Simulation summary

ordered ZnTe$_{0.2}$Se$_{0.8}$ in I$\bar{4}$m2
functional: the study of doping limits (r²SCAN+rVV10, against HSE06's band edges)
n-type Fermi-level limit below E$_{C}$: 0.05 eV
lowest Fermi level attainable by p-type doping, referenced to the VBM: -0.48 eV

rock-salt AgCl
functional: the study of doping limits (r²SCAN, against HSE06's band edges)
n-type Fermi-level limit below E$_{C}$: 0.93 eV

Cu2BeSiSe4 in I-42m
functional: the study of doping limits (r²SCAN, against HSE06's band edges)
n-type Fermi-level limit below E$_{C}$: 1.34 eV
lowest Fermi level attainable by p-type doping, referenced to the VBM: -0.09 eV
larger of the doping-limit offsets E$_{C}$ − E$_{lim}$(n) and E$_{lim}$(p) − E$_{V}$: 1.34 eV

YKTe$_{2}$ in R$\bar{3}$m
functional: the study of doping limits (r²SCAN+rVV10, against HSE06's band edges)
n-type Fermi-level limit below E$_{C}$: -0.76 eV
lowest Fermi level attainable by p-type doping, referenced to the VBM: -0.35 eV

Cu$_{2}$CsI$_{3}$ in Cmcm
functional: the study of doping limits (r²SCAN+rVV10, against HSE06's band edges)
n-type Fermi-level limit below E$_{C}$: 2.47 eV

AlGa$_{2}$AsSe$_{3}$ in Cm
functional: the study of doping limits (r²SCAN+rVV10, against HSE06's band edges)
n-type Fermi-level limit below E$_{C}$: 0.16 eV
lowest Fermi level attainable by p-type doping, referenced to the VBM: 0.09 eV

CdSrOS in P6$_{3}$mc
functional: the study of doping limits (r²SCAN, against HSE06's band edges)
n-type Fermi-level limit below E$_{C}$: -0.35 eV
lowest Fermi level attainable by p-type doping, referenced to the VBM: 0.78 eV

ordered MgTe$_{0.25}$Se$_{0.5}$S$_{0.25}$ in P$\bar{4}$m2
functional: the study of doping limits (r²SCAN+rVV10, against HSE06's band edges)
n-type Fermi-level limit below E$_{C}$: -0.52 eV
lowest Fermi level attainable by p-type doping, referenced to the VBM: 0.09 eV